First-principles data

a shorted capacitor of wurtzite AlN (0001) between Pt(111) electrodes, 8 cation planes thick, fcc Pt strained to fit the film, abrupt single-domain model, with 1 N added for each outermost cation at its top interface, polarized toward the top interface by PBEsol with a finer k-mesh on r²SCAN+rVV10 geometries (remark: not checked against measurements; an electrode reconstructed; an electrode reconstructed in the reference capacitor; includes any change in the interface's reconstruction) => energy change on adding nitrogen to the stoichiometric interface from N2 at 0 K, no correction applied 0.99 eV per N added
parallel-plate capacitor of wurtzite-type Al0.67Sc0.33N(0001) with both W(110) plates grounded, 8 cation planes thick, ordered alloy with zigzag chains of the rarer cation, bcc W strained to fit the film, abrupt single-domain model, with 1/3 N added for each outermost cation at its top interface, polarized away from the top interface by PBEsol on r²SCAN+rVV10 geometries (remark: not checked against measurements; includes any change in the interface's reconstruction) => energy change on adding nitrogen to the stoichiometric interface from N2 at 0 K, no correction applied -0.88 eV per N added
short-circuited CoSi2(001)/Hf0.5Zr0.5O2(001)/CoSi2(001) capacitor with a ferroelectric Pca2_1 film and Si-terminated electrodes, 8 cation planes thick, ordered alloy, fluorite-type CoSi2 strained to fit the film, abrupt single-domain model, polarization counted from cubic fluorite, with 1/2 N added for each outermost cation at its top interface, polarized toward the top interface by r²SCAN+rVV10 (remark: not checked against measurements; the electrode is strained by up to 5.1%; includes any change in the interface's reconstruction) => energy change on adding nitrogen to the stoichiometric interface from N2 at 0 K, no correction applied -0.93 eV per N added
a shorted capacitor of polar (Pca21) Hf0.5Zr0.5O2 (001) between O-ended IrO2(100) electrodes, 8 cation planes thick, ordered alloy, rutile IrO2 strained to fit the film, abrupt single-domain model, polarization counted from cubic fluorite, with 1/2 N added for each outermost cation at its top interface, polarized toward the top interface by LDA on r²SCAN+rVV10 geometries (remark: not checked against measurements; the reference film became distorted at an interface; includes any change in the interface's reconstruction) => energy change on adding nitrogen to the stoichiometric interface from N2 at 0 K, no correction applied 1.24 eV per N added